Computed values

At the LDA level, R-stacked bilayer MoSe₂ sliding from the AbA BcB to the AbA CaC configuration (under a vertical pressure of 2 GPa, sites lettered from the bottom, anions in capitals) (remark: the same calculation in r2SCAN+rVV10 missed its lab check) shows a width of a shear domain wall (Frenkel-Kontorova model) of 2.62 nm. According to r2SCAN on r2SCAN+rVV10 geometries, a surface Al atom (bonded to 5 O; 1.3 Å below the adsorbate-free surface's top heavy atom) beside the adsorbed product of the step OH* + MeSO3H → O3SMe* + H2O on α-Al₂O₃ (0001) (hydroxylated, bridging OH: 15.3 nm⁻²) (coverage 0.73 per nm²) (remark: the product may have lower forms) has a Bader charge of Al (ground state) of 2.51 e and a Bader charge of Al (with the core hole, counting its charge) of 2.97 e. At the DD-r2SCAN level, interstitial Cd in diamond cubic Si (space group Fd-3m) (net spin 1 μB at charge +1 and 0 μB at charge 0, in a metastable form at charge +1) (remark: one charge is never the lowest (negative U); such values missed their lab check) shows a relaxation energy (charge +1, from the geometry of charge 0) of 0.18 eV and a relaxation energy (charge 0, from the geometry of charge +1) of 0.58 eV. At the r2SCAN ΔSCF on r2SCAN+rVV10 geometries level, a Cl atom (bonded to Si, and to Ga of the surface) of intact adsorbed SiHCl3 on bare amorphous InGaZnO4 (coverage 0.86 per nm²) (remark: not checked against measurements; one small patch, and a learned potential made the glass; partly dissociated, with a bond stretched by over 18%; at best metastable, as a reacted form is lower) shows a core-level Cl 2p3/2 binding-energy shift (relative to Cl bonded to Si in gaseous SiHCl3) of -1.37 eV, an initial-state part of the Cl 2p3/2 shift (relative to Cl bonded to Si in gaseous SiHCl3) of 0.26 eV and a final-state (screening) part of the Cl 2p3/2 shift (relative to Cl bonded to Si in gaseous SiHCl3) of -1.63 eV. At the HSE06 level, the F_O–N_O pair in monoclinic hafnium dioxide (in its lowest form at each charge) (remark: the supercell may bias an open shell's anisotropy; unreliable, as a carrier is only weakly bound; not checked against measurements) shows a slope of the formation energy with tensile biaxial strain in the (001) plane (charge -1, Fermi level at the valence band top) of -83 meV/% and a slope of the formation energy with tensile strain under uniaxial stress along [100] (charge -1, Fermi level at the valence band top) of -83 meV/%. According to r2SCAN+rVV10, one Ar atom in amorphous SiOCN with 11% H (modelled as Si40O40N18C10H14) (at one cell's bottleneck, in a ring of 7 Si, 2 N and 5 O atoms, centred 1.81 Å from the nearest atom of the undisturbed glass, closest contact Ar to O 2.50 Å, at the transition state) (remark: the glass is a bond-switching model) has a Bader charge of Ar of -0.01 e, a largest displacement of an atom of the glass of 1.46 Å and a strain energy of the glass of 1.31 eV. At the harmonic transition-state theory on RPBE//rev-vdW-DF2 level, the reaction MoOI3* → MoI3* + O* on Si-terminated Mo3Si(110) shows a log10 of the forward rate constant in s⁻¹ (200 °C) of 8.3, a log10 of the forward rate constant in s⁻¹ (300 °C) of 9.1, a log10 of the forward rate constant in s⁻¹ (400 °C) of 9.8 and a log10 of the backward rate constant in s⁻¹ (300 °C, per site at unit coverages) of 6.0. According to r2SCAN, the jump of one solute Sb atom into a neighboring Au vacancy in Au (space group Fm-3m) (2.92 Å jump with fractional vector 0, 0.5, 0.5) (remark: not checked against measurements) has an energy barrier of 0.47 eV.